Computed values

| formula | symmetry | case | theory | remark | result |
|---|---|---|---|---|---|
| Ru2Pd5Ge2Si2 | P3m1 | - | MACE-MPA-0 (machine-learned potential) | - | c11 230.8 GPa; c12 170.4 GPa; c13 125.2 GPa; c33 179.8 GPa; c44 -190.9 GPa |
| V4ZrN5 | R-3m | - | PBEsol | - | heat of formation -1.29 eV/atom |
| RuCoNi2Ge4 | Pm | (001) plane strained biaxially by +1.5% | PBE | - | electronic DOS in a window of about ±0.4 eV centered on the Fermi energy 0.448 states/eV per atom |
| Cs2AgNi3F12 | R-3m | - | PBE+U | - | maximum local spin moment 1.670 Bohr magnetons |
| Sc3Al2GaN6 | Pmm2 | at the lattice parameters of Sc3Al2InN6 | PBEsol | - | effective mass of electrons 0.37 m_e |
| ordered Ge0.5Si0.5O2 | Cmmm | +0.8% axial strain in the [100] direction | revPBE+D3(BJ) | - | volume per atom 8.7 A^3/atom |
| beta-AuMn | - | - | r2SCAN | not the ground state; without LO-TO splitting | highest Γ-point phonon frequency 163 1/cm |
| Ge3C | C2/m | (010) plane strained biaxially by -2% | r2SCAN | - | electronic DOS in a window of about ±0.2 eV centered on the Fermi energy 0.049 states/eV per atom; ΔE vs. the undeformed cell 10.63 meV per atom; mean in-plane stress σ_∥ (positive = tensile) -5.130 GPa |